DFT results

* CH3O(a) → CH3(a) + O(a) on the Si-terminated (110) face of Mo3Si: harmonic transition-state theory on r2SCAN+rVV10//rev-vdW-DF2 (remark: the same calculation in rev-vdW-DF2 missed its lab check on barriers) log10 k_fwd (s⁻¹) at 200 °C -4.6, log10 k_fwd (s⁻¹) at 300 °C -1.4, log10 k_fwd (s⁻¹) at 400 °C 0.8, log₁₀(k_−1/s⁻¹), reverse step, per site with θ = 1 for each reacting adsorbate, T = 300 °C -8.1
* reaction NO* → N* + O* on Sc/Si-terminated ScSi(010) (axes c < a < b): harmonic transition-state theory on r2SCAN+rVV10//rev-vdW-DF2 (remark: the same calculation in rev-vdW-DF2 missed its lab check on barriers) log10 k_fwd (s⁻¹) at 200 °C 12.8, log10 k_fwd (s⁻¹) at 300 °C 12.8, log10 k_fwd (s⁻¹) at 400 °C 12.8
* elementary step CHCHCH* → C2H2* + CH* on θ-CuAl2(001) with Al termination: harmonic transition-state theory on r2SCAN+rVV10//rev-vdW-DF2 (remark: the same calculation in rev-vdW-DF2 missed its lab check on barriers; a much lower path may exist) log10 k_fwd (s⁻¹) at 200 °C -2.9, log10 k_fwd (s⁻¹) at 300 °C -0.1, log10 k_fwd (s⁻¹) at 400 °C 1.8, log₁₀(k_−1/s⁻¹), reverse step, per site with θ = 1 for each reacting adsorbate, T = 300 °C -1.6
* IrH(CO)2(ads) → IrH(CO)(ads) + CO(ads) on Ir(111): harmonic transition-state theory on RPBE//rev-vdW-DF2 log10 k_fwd (s⁻¹) at 200 °C 9.0, log10 k_fwd (s⁻¹) at 300 °C 9.6, log10 k_fwd (s⁻¹) at 400 °C 10.1, log₁₀(k_−1/s⁻¹), reverse step, per site with θ = 1 for each reacting adsorbate, T = 300 °C 9.1
* reaction MoCp(CO)2(NO)* → Mo(cyclo[CCHCHCHCH])(CO)2(NO)* + H* on Mo(110) precovered with 4.6 H per nm², A = 1.75 nm²: harmonic transition-state theory on RPBE//rev-vdW-DF2 (remark: the barrier may be too high, as the path starts above the reactants' lowest state; may be too fast, as any rise to the separated fragments isn't counted) log10 k_fwd (s⁻¹) at 200 °C -0.8, log10 k_fwd (s⁻¹) at 300 °C 1.8, log10 k_fwd (s⁻¹) at 400 °C 3.6, log10 of the reactive uptake coefficient at 300 °C, excluding site blocking by the layer 0.0
* the reaction Ti(N(CH3)2)2(HCl)(NH2)* → Ti(N(CH3)2)2(NH2)* + HCl* on N/Ti-terminated TiN(100): harmonic transition-state theory on RPBE//rev-vdW-DF2 (remark: only an estimate, as no saddle converged; a reactant or product has no intact minimum; further bonds break past the saddle) log10 k_fwd (s⁻¹) at 200 °C 13.0, log10 k_fwd (s⁻¹) at 300 °C 13.1, log10 k_fwd (s⁻¹) at 400 °C 13.1
* reaction Ni(CH3CH(CH2)CH3)(tmeda)Cl* → Ni(tmeda)Cl* + CH3CH(CH2)CH3* on Al/Ni-terminated NiAl(110), tmeda: tetramethylethylenediamine: harmonic transition-state theory on optB88-vdW//rev-vdW-DF2 (remark: the same calculation in rev-vdW-DF2 missed its lab check on barriers) log10 k_fwd (s⁻¹) at 200 °C 1.2, log10 k_fwd (s⁻¹) at 300 °C 3.3, log10 k_fwd (s⁻¹) at 400 °C 4.8, log₁₀(k_−1/s⁻¹), reverse step, per site with θ = 1 for each reacting adsorbate, T = 300 °C -3.7
* SiH4* → SiH3* + H* on W(110): harmonic transition-state theory on rev-vdW-DF2 (remark: this method missed its lab check on barriers; it probably has a faster way to split) log10 k_fwd (s⁻¹) at 200 °C 12.9, log10 k_fwd (s⁻¹) at 300 °C 12.9, log10 k_fwd (s⁻¹) at 400 °C 12.9, log₁₀(k_−1/s⁻¹), reverse step, per site with θ = 1 for each reacting adsorbate, T = 300 °C 9.8, log10 of the reaction probability per incident gas molecule at 300 °C 0.0
* AlBr2I(ads) → AlBrI(ads) + Br(ads) on Al-terminated γ-TiAl(110): harmonic transition-state theory on RPBE//rev-vdW-DF2 log10 k_fwd (s⁻¹) at 200 °C 11.7, log10 k_fwd (s⁻¹) at 300 °C 11.8, log10 k_fwd (s⁻¹) at 400 °C 11.9, log₁₀(k_−1/s⁻¹), reverse step, per site with θ = 1 for each reacting adsorbate, T = 300 °C 11.1, log10 of the reaction probability per incident gas molecule at 300 °C 0.0
* AlH2F(a) → AlHF(a) + H(a) on the Al-terminated (110) face of Al3Ti: harmonic transition-state theory on optB88-vdW//rev-vdW-DF2 (remark: the same calculation in rev-vdW-DF2 missed its lab check on barriers) log10 k_fwd (s⁻¹) at 200 °C 9.5, log10 k_fwd (s⁻¹) at 300 °C 10.2, log10 k_fwd (s⁻¹) at 400 °C 10.7, log₁₀(k_−1/s⁻¹), reverse step, per site with θ = 1 for each reacting adsorbate, T = 300 °C 10.5, log10 of the reaction probability per incident gas molecule at 300 °C 0.0
* the reaction CCHCHCCHC* → CCHCHC* + CHC* on Rh(111): harmonic transition-state theory on optB88-vdW//rev-vdW-DF2 (remark: the same calculation in rev-vdW-DF2 missed its lab check on barriers) log10 k_fwd (s⁻¹) at 200 °C -1.8, log10 k_fwd (s⁻¹) at 300 °C 1.0, log10 k_fwd (s⁻¹) at 400 °C 2.9, log₁₀(k_−1/s⁻¹), reverse step, per site with θ = 1 for each reacting adsorbate, T = 300 °C 2.7
* reaction AlCpI* → Al(Cp)* + I* on Al/Ir-terminated IrAl(110): harmonic transition-state theory on rev-vdW-DF2 (remark: this method missed its lab check on barriers; the saddle has no imaginary mode on a rigid slab; close to its periodic image, so may depend on the cell's size) log10 k_fwd (s⁻¹) at 200 °C 5.7, log10 k_fwd (s⁻¹) at 300 °C 6.8, log10 k_fwd (s⁻¹) at 400 °C 7.6, log₁₀(k_−1/s⁻¹), reverse step, per site with θ = 1 for each reacting adsorbate, T = 300 °C 4.9